Computed values

According to HSE06 on r2SCAN geometries, an O atom (bonded to 3 Ga; 2.84 Å from the defect) at an O vacancy holding one H (charge -1; as H on metal; the missing O was bonded to 3 Ga; nearest metals Ga at 1.6 Å, In at 1.8 Å, Ga at 2.1 Å, Ga at 3.1 Å and Ga at 3.4 Å) in In-Ga-O in the amorphous phase (In:Ga at. ratio 1:5) (remark: such values missed their lab check; a learned potential made the glass; metals trap two of the electrons, and in HSE06 such forms are almost never as stable as charge +1) has a ¹⁷O quadrupole coupling C_Q (eQV_zz/h) of 6.84 MHz. According to DFT-r2SCAN, an O atom (bonded to 4 Zn; 2.96 Å from the defect) at an O vacancy holding one H (charge +1; as H on metal; the missing O was bonded to 2 In and 1 Zn; nearest metals Zn at 1.9 Å, In at 1.9 Å, In at 2.1 Å, Zn at 3.4 Å and Zn at 3.5 Å) in In-Zn-O in the amorphous phase (In:Zn at. ratio 1:1) (remark: such values missed their lab check; a learned potential made the glass) has a ¹⁷O quadrupole coupling C_Q (eQV_zz/h) of -1.70 MHz and an EFG tensor asymmetry of 0.72. At the HSE06 on r2SCAN geometries level, an O atom (bonded to 1 In and 2 Zn; 2.55 Å from the defect) at interstitial H (charge -1; as H on metal; nearest metals Zn at 1.6 Å, Zn at 1.6 Å, In at 2.7 Å, Zn at 3.1 Å and Zn at 3.2 Å) in amorphous In-Ga-Zn oxide (In:Ga:Zn = 1:3:6) (remark: such values missed their lab check; a learned potential made the glass; usually not the lowest form at this charge; includes a lasting rearrangement of the glass) shows a ¹⁷O quadrupole coupling C_Q (eQV_zz/h) of 4.07 MHz. At the HSE06 on r2SCAN geometries level, an O atom (bonded to 3 In; 3.04 Å from the defect) at an O vacancy holding one H (charge -1; as H on metal; the missing O was bonded to 3 In; nearest metals In at 1.8 Å, In at 1.9 Å, In at 2.2 Å, In at 3.5 Å and In at 3.5 Å) in amorphous In2O3 (remark: such values missed their lab check; a learned potential made the glass; it may ionize in a larger cell; metals trap two of the electrons, and in HSE06 such forms are almost never as stable as charge +1) shows a ¹⁷O quadrupole coupling C_Q (eQV_zz/h) of 5.63 MHz.